Computed values

[r2SCAN+rVV10] orthorhombic Li₂BaSi in Pmmn: magnetization M = 0.00 μB/atom
[the study of adsorption in HSE06 (starting from r2SCAN's structures)] orthorhombic Sr₃Hf₂O₇ in Cmc2₁, (1 0 0)-oriented surface: hybrid-DFT (HSE06) adsorption energy for *F = 0.75 eV
[r2SCAN+rVV10] In15WSe16S8 in P1: magnetization M = 0.03 μB/atom
[DFT (r2SCAN)] orthorhombic Ca₂Ga₃ in Immm, (0 1 0)-oriented surface: surface formation energy = 0.65 J/m^2
[r2SCAN+rVV10] monoclinic AgSn₂As₃ in Cc, (0 1 0)-oriented surface: surface formation energy = 0.67 J/m^2
[r2SCAN+rVV10] monoclinic ZnInGeAs₃ in Cm: density = 5.47 g/cc, energy above the convex hull of competing phases = 26 meV per atom, cohesion energy = 3.17 eV atom⁻¹, density of states at the Fermi level = 0.00 per eV per atom
[RPBE] orthorhombic MnPd₂ in Cmmm, (1 3 1)-oriented surface: non-dissociative O₂ adsorption energy with the RPBE functional = -0.84 eV
[r2SCAN+rVV10] monoclinic Bi₃Te₂Se₂ in C2/m: formation energy = -0.27 eV atom⁻¹
[DFT (r2SCAN)] HfIr3 in Pm-3m, (221) surface: work function Φ = 4.57 eV
[DFT (r2SCAN)] orthorhombic La₃SbO₇ in Cmcm: shear elastic modulus = 69 GPa, elastic modulus = 175 GPa
[r2SCAN+U] orthorhombic Sr₂Cr₂F₁₀·H₂O in Cmce, (0 0 1)-oriented surface: E_vac − E_VBM = 6.76 eV
[the study of a defect (r2SCAN, against HSE06's band edges)] monoclinic Ca₆Ge₂O in P2₁/c, H interstitial (Hᵢ): E_form (mid-gap Fermi level, growth conditions favoring the defect) = 0.03 eV
[DFT (r2SCAN)] orthorhombic NaSrSb in Pnma, elements: metals: formation energy E_f of the most favorable swap defect between two different elements = 0.76 eV
[r2SCANh] rhombohedral ThZr₇O₈Se₈ in R3: calculated bandgap energy = 2.73 eV
[r2SCANh] Ag3PSe4 in Pmn21: magnetization M = 0.00 μB/atom
[DFT (r2SCAN)] tetragonal Pt₇Sb₃ in I4/mmm: density = 15.70 g/cc, energy above the convex hull of competing phases = 53 meV per atom, cohesion energy = 4.98 eV atom⁻¹, density of states at the Fermi level = 0.30 per eV per atom